Simulation summary

Crystal  Case  Theory  Remark  Result
gaseous CH2SiMe3  name: trimethylsilylmethyl radical  ωB97X-D3(BJ)  -  sum of Hirshfeld atomic charges in the CH<sub>2</sub> group -0.10 e; net atomic charge of silicon in the Hirshfeld scheme 0.38 e; Hirshfeld charge on each CH<sub>3</sub> group -0.09 e; Hirshfeld N<sub>α</sub> − N<sub>β</sub> for the CH<sub>2</sub> group 0.85; Hirshfeld spin population ρ<sub>spin</sub>(Si) 0.09; Hirshfeld spin population of each CH<sub>3</sub> fragment 0.01
gaseous CH2NHMe  name: methylaminomethyl radical  ωB97X-D3(BJ)  -  sum of Hirshfeld atomic charges in the CH<sub>2</sub> group -0.06 e; sum of Hirshfeld atomic charges in the NH group -0.03 e; sum of Hirshfeld atomic charges in the CH<sub>3</sub> group 0.08 e; Hirshfeld N<sub>α</sub> − N<sub>β</sub> for the CH<sub>2</sub> group 0.71; Hirshfeld N<sub>α</sub> − N<sub>β</sub> for the NH group 0.24; Hirshfeld N<sub>α</sub> − N<sub>β</sub> for the CH<sub>3</sub> group 0.05
gaseous CH2NHMe⁻  singlet, anion of: methylaminomethyl radical  ωB97X-D3(BJ)  more diffuse functions might bind the anion more; the ion is at best metastable  sum of Hirshfeld atomic charges in the CH<sub>2</sub> group -0.65 e; sum of Hirshfeld atomic charges in the NH group -0.22 e; sum of Hirshfeld atomic charges in the CH<sub>3</sub> group -0.13 e
gaseous CH2=CHCN⁺  doublet, cation of: acrylonitrile  ωB97X-D3(BJ)  -  sum of Hirshfeld atomic charges in the CH<sub>2</sub> group 0.49 e; sum of Hirshfeld atomic charges in the CH group 0.29 e; net Hirshfeld charge on the carbon atom carrying no hydrogen atoms 0.19 e; net atomic charge of nitrogen in the Hirshfeld scheme 0.04 e; Hirshfeld N<sub>α</sub> − N<sub>β</sub> for the CH<sub>2</sub> group 0.40; Hirshfeld N<sub>α</sub> − N<sub>β</sub> for the CH group 0.22
gaseous H2CN  name: methaniminyl radical  ωB97X-D3(BJ)  -  sum of Hirshfeld atomic charges in the CH<sub>2</sub> group 0.17 e; net atomic charge of nitrogen in the Hirshfeld scheme -0.17 e; Hirshfeld N<sub>α</sub> − N<sub>β</sub> for the CH<sub>2</sub> group 0.17; Hirshfeld spin population ρ<sub>spin</sub>(N) 0.83
gaseous CH2CN⁺  singlet, cation of: cyanomethyl radical  ωB97X-D3(BJ)  -  sum of Hirshfeld atomic charges in the CH<sub>2</sub> group 0.70 e; net Hirshfeld charge on the carbon atom carrying no hydrogen atoms 0.19 e; net atomic charge of nitrogen in the Hirshfeld scheme 0.10 e